| compound | symmetry | theory | volume per atom [Å³/atom] |
|---|---|---|---|
| tetragonal Mg₂ZrSc₅Ru₄ | I4/mmm | DFT (r2SCAN) | 19.0 |
| tetragonal Ta₅Ru | P4/mmm | PET-OMat-S (machine-learned potential) | 17.4 |